Calculated properties

compound  space group  system  theory  remark  surface energy [J/m^2]
Ba$_{3}$PN(103) slab  Pnma  -  r2SCAN+rVV10  -  0.63
rutile GeO2  P42/mnm  (210) surface  r2SCAN+rVV10  -  1.70
BaPb$_{3}$(110) slab  Pm-3m  -  r2SCAN+rVV10  -  0.55
YNiIr2B2  Cmmm  (201) surface, no spin  r2SCAN  -  1.96
AcAlGe(112) slab  I4$_{1}$md  -  r2SCAN  -  0.84
CsIr$_{2}$PS(001) slab  I4mm  -  PBE  -  0.21
CaRu$_{3}$C(211) slab  Pm-3m  -  r2SCAN  -  1.97
KHF$_{2}$(100) slab  Pa-3  -  r2SCAN+rVV10  -  0.22
BaGaSnH(10-11) slab  P3m1  -  r2SCAN+rVV10  may be polar  0.90
ThGeS(001) slab  I4/mmm  -  PBE  -  0.48
LiNb2CS2  P-3m1  (0001) surface  r2SCAN  -  0.66
rutile TaO$_{2}$(101) slab  P4$_{2}$/mnm  -  r2SCAN  -  1.31
LiZrGa2  P4/mmm  (100) surface  r2SCAN+rVV10  -  1.47
Ba$_{2}$PdAu(001) slab  Pmn2$_{1}$  -  r2SCAN  -  0.47
Nd$_{2}$MgN$_{2}$Se(10-11) slab  P6$_{3}$/mmc  -  r2SCAN  perhaps lowered by a distortion  0.93
PdInCl7  C222  (001) surface  r2SCAN+rVV10  -  0.11
BaNi$_{2}$Si$_{2}$(001) slab  I4/mmm  non-spin-polarized  r2SCAN  -  0.88
ThSi(110) slab  Pnma  -  PBE  -  1.27
KBi2Te4  R-3m  (10-11) surface  r2SCAN  -  0.12
Ac$_{2}$CoRu$_{3}$B$_{4}$(100) slab  C2  non-spin-polarized  r2SCAN  -  1.64
U$_{2}$V$_{2}$O$_{11}$(100) slab  C2/m  -  r2SCAN+rVV10  -  0.50
AuBe2  Fd-3m  (110) surface  PBE  -  1.59
TlHfTeSe(10-13) slab  P3m1  -  r2SCAN+rVV10  -  0.38
PdPb3  Cmce  (100) surface  r2SCAN+rVV10  -  0.47